Computed values

We ran r2SCAN (VASP) on Zr on Si's site at the intrinsic stacking fault on (111) in SiC (F-43m) (charge 0) and found that its defect relaxation volume away from the fault, in the bulk-like region is 10.9 Å3.

We ran DFT (r2SCAN) on Ga on Si's site next to Ga on Si's site in diamond cubic Si (Fd-3m) (in its lowest form at each charge) (remark: the pair may not be bound) and found that its defect relaxation volume in charge state -2 at E_F = E_VBM is 5.4 Å3, its Ω_rel for q = -2 with E_F at the conduction-band minimum is 11.0 Å3, its strain derivative of the defect formation energy, dE_f/dε, for biaxial tension in the (001) plane, q = -2, E_F at the VBM is -41 meV/%, its strain derivative of the defect formation energy for uniaxial stress along [110] (tensile strain positive), charge state -2, E_F at the VBM, minimum over defect orientations is -20 meV/% and its maximum strain derivative of the defect formation energy over orientations, uniaxial tension along [110], charge state -2, Fermi level at the VBM is -18 meV/%.

We ran DFT (r2SCAN) on the silicon-oxygen pair (Si_Hf–O_i) in hafnium oxide (Pca21, #29) (most stable geometry for each charge state) (remark: not checked against measurements) and found that its defect relaxation volume in charge state +1 at E_F = E_VBM is 4.7 Å3 and its Ω_rel for q = +1 with E_F at the conduction-band minimum is 6.5 Å3.

When the tin-vacancy pair (Sn_In–V_In) in IGZO (P2/m, #10) (ordered cations, ground-state configuration in each charge state) is calculated with HSEsol (remark: not checked against measurements), the defect relaxation volume in charge state -1 at E_F = E_VBM is -0.8 Å3 and the Ω_rel for q = -1 with E_F at the conduction-band minimum is -4.4 Å3.

When bismuth incorporated on the gallium sublattice (Bi_Ga) in β-gallium oxide (C2/m, #12) (most stable geometry for each charge state) is calculated with hybrid DFT (HSE06) (remark: not checked against measurements), the relaxation volume ΔV_rel of the 0 charge state is 17.1 Å3, the rate of change of formation energy with (001) in-plane biaxial tensile strain at charge 0 is -301 meV/% and the strain derivative of the defect formation energy under uniaxial tension along [100], charge state 0 is -61 meV/%.

When Si on Ga's site next to interstitial H in wurtzite GaN (P63mc) (in its lowest form at each charge) is calculated with DD-r2SCAN (remark: not checked against measurements), the relaxation volume ΔV_rel of the 0 charge state is -2.6 Å3, the rate of change of formation energy with (001) in-plane biaxial tensile strain at charge 0 is 85 meV/%, the strain derivative of the defect formation energy for uniaxial stress along [100] (tensile strain positive), charge state 0, minimum over defect orientations is 10 meV/% and the maximum ∂E_form/∂ε over orientations, uniaxial tension along [100] with lateral relaxation, charge state 0 is 38 meV/%.

We ran DFT (r2SCAN) on interstitial silver (Ag_i) in α-alumina (in the lowest-energy configuration along its migration path) (remark: a rival form or path lies close; not checked against measurements) and found that its defect relaxation volume in charge state +1 at E_F = E_VBM is 22.7 Å3 and its Ω_rel for q = +1 with E_F at the conduction-band minimum is 30.7 Å3.